Simulation summary

We ran r²SCAN+rVV10 on one Pb atom on suspended single-layer h-BN with a double vacancy (as-landed position, N_sheet = 70 with PBC) and found that its HOMO energy referenced to vacuum at the atom-bearing face is -5.48 eV and its LUMO level, with the atom-side vacuum level as zero is -2.45 eV. We ran r²SCAN+rVV10 on single Li atom on freestanding 1H-WSe2 monolayer with an Se divacancy formed by removing the top and bottom Se atoms of one column (as-landed position, N_sheet = 79 with PBC) and found that its HOMO energy referenced to vacuum at the atom-bearing face is -4.37 eV and its LUMO level, with the atom-side vacuum level as zero is -3.92 eV. We ran r²SCAN+rVV10 on single Sr adatom on a free-standing pristine 1T-HfSe2 monolayer (as-landed position, N_sheet = 48 with PBC) (remark: the spin state depends on the k-mesh) and found that its HOMO energy referenced to vacuum at the atom-bearing face is -3.72 eV and its LUMO level, with the atom-side vacuum level as zero is -3.63 eV. We ran HSE06+rVV10 on r²SCAN+rVV10 geometries on one Au atom on a substrate-free 1H-MoSe2 single layer with an isolated Se vacancy in the upper atomic plane of Se (adsorption from the upper side, 80 sheet atoms per supercell) and found that its HOMO energy referenced to vacuum at the atom-bearing face is -5.06 eV and its LUMO level, with the atom-side vacuum level as zero is -4.27 eV. We ran r²SCAN+rVV10 on one K atom on free-standing monolayer 1H-WSe2 with one W vacancy (where it lands from above, in a periodic sheet of 80 atoms) and found that its HOMO energy referenced to vacuum at the atom-bearing face is -4.14 eV and its LUMO level, with the atom-side vacuum level as zero is -3.79 eV. We ran r²SCAN+rVV10 on one Ir atom on suspended single-layer 1H-MoS2 with a pair of neighbouring V_S in the upper face (adsorption from the upper side, 79 sheet atoms per supercell) and found that its HOMO energy referenced to vacuum at the atom-bearing face is -5.63 eV and its LUMO level, with the atom-side vacuum level as zero is -5.09 eV. When free-standing h-BN monolayer with one B vacancy and one Mo adatom, at 2% biaxial tensile strain (as-landed position, N_sheet = 71 with PBC) is calculated with HSE06+rVV10 on r²SCAN+rVV10 geometries, the HOMO energy referenced to vacuum at the atom-bearing face is -4.96 eV and the LUMO level, with the atom-side vacuum level as zero is -1.76 eV. We ran HSE06+rVV10 on r²SCAN+rVV10 geometries on Al adatom on free-standing 1T-phase PtSe2 monolayer with a single Pt monovacancy (adsorption from the upper side, 47 sheet atoms per supercell) and found that its HOMO energy referenced to vacuum at the atom-bearing face is -5.16 eV and its LUMO level, with the atom-side vacuum level as zero is -4.52 eV. When single Co atom on freestanding pristine monolayer 1H-MoSe2 (as-landed position, N_sheet = 81 with PBC) is calculated with r²SCAN+rVV10, the HOMO energy referenced to vacuum at the atom-bearing face is -4.62 eV and the LUMO level, with the atom-side vacuum level as zero is -3.98 eV. We ran HSE06+rVV10 on r²SCAN+rVV10 geometries on one Rh atom on free-standing pristine monolayer 1H-MoS2 (where it lands, in a periodic sheet of 81 atoms) and found that its HOMO energy referenced to vacuum at the atom-bearing face is -5.72 eV and its LUMO level, with the atom-side vacuum level as zero is -4.58 eV. We ran HSE06+rVV10 on r²SCAN+rVV10 geometries on one Ir atom on free-standing pristine monolayer h-BN, at 2% biaxial tension (where it lands, in a periodic sheet of 72 atoms) and found that its HOMO energy referenced to vacuum at the atom-bearing face is -5.01 eV and its LUMO level, with the atom-side vacuum level as zero is -2.67 eV. We ran HSE06+rVV10 on r²SCAN+rVV10 geometries on one Y atom on a substrate-free 1H-WS2 single layer with an isolated S vacancy in the upper atomic plane of S (adsorption from the upper side, 80 sheet atoms per supercell) and found that its HOMO energy referenced to vacuum at the atom-bearing face is -4.99 eV and its LUMO level, with the atom-side vacuum level as zero is -4.02 eV. When free-standing h-BN monolayer with one B vacancy and one Al adatom, at 2% biaxial tensile strain (as-landed position, N_sheet = 71 with PBC) is calculated with r²SCAN+rVV10, the HOMO energy referenced to vacuum at the atom-bearing face is -6.03 eV and the LUMO level, with the atom-side vacuum level as zero is -0.97 eV. When Hf single atom on suspended monolayer h-BN containing a four-atom vacancy cluster (B + 3 nearest neighbours) (as-landed position, N_sheet = 68 with PBC) is calculated with HSE06+rVV10 on r²SCAN+rVV10 geometries, the HOMO energy referenced to vacuum at the atom-bearing face is -4.06 eV and the LUMO level, with the atom-side vacuum level as zero is -2.49 eV. We ran HSE06+rVV10 on r²SCAN+rVV10 geometries on one Al atom on free-standing monolayer 1H-WS2 with two neighbouring empty S columns (where it lands, in a periodic sheet of 77 atoms) and found that its HOMO energy referenced to vacuum at the atom-bearing face is -5.89 eV and its LUMO level, with the atom-side vacuum level as zero is -4.78 eV. We ran HSE06+rVV10 on r²SCAN+rVV10 geometries on single Sn atom on freestanding pristine monolayer 1H-MoSe2 (as-landed position, N_sheet = 81 with PBC) and found that its HOMO energy referenced to vacuum at the atom-bearing face is -4.79 eV and its LUMO level, with the atom-side vacuum level as zero is -3.82 eV.